Simulation summary

WAu5 (R32, rhombohedral) was studied in HSE06 hybrid DFT (remark: doubtful: it includes the strain energy of another functional's geometry), where its E_f equals 0.47 eV atom⁻¹.
Within SCAN, HfAuAl (P6_3/mmc, hexagonal) (remark: doubtful: it includes the strain energy of another functional's geometry) is found to have an E_f of -0.77 eV atom⁻¹.
Within HSE06 hybrid DFT, Sn5GeSi3C (Cm, monoclinic) is found to have an E_f of 0.35 eV atom⁻¹.
Within HSE06 hybrid DFT, Ag2ZrTeO6 (R3, rhombohedral) is found to have an E_f of -1.45 eV atom⁻¹.
IrCu2Ga (P4/mmm) was studied in r2SCAN-L, where its E_f equals -0.20 eV atom⁻¹.
NbNiB (P-62m, hexagonal) was studied in MS1 (remark: doubtful: it includes the strain energy of another functional's geometry), where its E_f equals -0.50 eV atom⁻¹.
Within DFT (PBEsol), CaOsPtSi2 (I-4m2) is found to have an E_f of -0.80 eV atom⁻¹.
Within HSE06+D3(BJ), TiSnPtTe6 (P3m1, trigonal) is found to have an E_f of -0.46 eV atom⁻¹.
Within rev-vdW-DF2, Sc4HfAg (P4/mmm) (remark: doubtful: it includes the strain energy of another functional's geometry) is found to have an E_f of -0.06 eV atom⁻¹.
Within DFT-LDA, TiPtAu2 (P4/mmm, tetragonal) is found to have an E_f of -0.30 eV atom⁻¹.
YNbO4 (I4_1/amd, tetragonal) was studied in SOGGA (remark: doubtful: it includes the strain energy of another functional's geometry), where its E_f equals -3.10 eV atom⁻¹.
Within HSE06 hybrid DFT, ZnY2O4 (Fd-3m) is found to have an E_f of -2.93 eV atom⁻¹.
W4Rh (I4/mmm, tetragonal) was studied in r2SCAN meta-GGA, where its E_f equals 0.21 eV atom⁻¹.
ordered Ga0.5Al1.5NBi (Cmm2, orthorhombic) was studied in r2SCAN+D3(BJ)+SOC, where its E_f equals -0.29 eV atom⁻¹.
Within optB88-vdW, TaSn3S5Te3 (Pm) is found to have an E_f of -0.46 eV atom⁻¹.
Ag2HgGeTeS3 (Cm, monoclinic) was studied in HSE06 hybrid DFT, where its E_f equals -0.27 eV atom⁻¹.
Within r2SCAN+rVV10, La4Pt2Cu3Ag3 (Fmm2, orthorhombic) is found to have an E_f of -0.48 eV atom⁻¹.
Within r2SCAN meta-GGA, YCuAl5 (P4/mmm, tetragonal) is found to have an E_f of -0.30 eV atom⁻¹.
Within LAK, Rh2CuAl3 (P4/mmm, tetragonal) is found to have an E_f of -0.82 eV atom⁻¹.
ordered SnS0.6Se0.4 (C2/m, monoclinic) was studied in r2SCAN meta-GGA, where its E_f equals -0.41 eV atom⁻¹.
Within DFT (PBEsol), AlGeSi6 (R3, rhombohedral) is found to have an E_f of 0.16 eV atom⁻¹.
Within HSE06 hybrid DFT, BaLaTe2 (R-3m, rhombohedral) is found to have an E_f of -1.90 eV atom⁻¹.
Ga3B2As5 (R3m, rhombohedral) was studied in r2SCAN meta-GGA, where its E_f equals -0.12 eV atom⁻¹.
BaSrCu4O4 (I-4m2) was studied in TM (remark: doubtful: it includes the strain energy of another functional's geometry), where its E_f equals -1.35 eV atom⁻¹.
Within PET-MAD-S 1.6 (machine-learned potential), BaGa2SeSTe2 (Ama2, orthorhombic) is found to have an E_f of -1.14 eV atom⁻¹.
ZnCdAl2Br8 (P1) was studied in r2SCAN+D3(BJ), where its E_f equals -1.27 eV atom⁻¹.
Within DFT (PBEsol), SrHf2Pt2 (I4/mmm) is found to have an E_f of -0.81 eV atom⁻¹.
CaAgIn (I4/mmm, tetragonal) was studied in PET-OMat-S (machine-learned potential), where its E_f equals -0.36 eV atom⁻¹.
Within DFT (PBEsol), ordered K0.5Li2.5H2At (C222, orthorhombic) is found to have an E_f of -0.57 eV atom⁻¹.
SbAs3O4F4 (P1, triclinic) was studied in SevenNet-l3i5+D3(BJ) (machine-learned potential), where its E_f equals -1.68 eV atom⁻¹.
Within BEEF-vdW, VNbO5 (P4/nmm, tetragonal) is found to have an E_f of -2.45 eV atom⁻¹.
Within DFT (PBEsol), BaZrN2 (I-42d, tetragonal) is found to have an E_f of -1.36 eV atom⁻¹.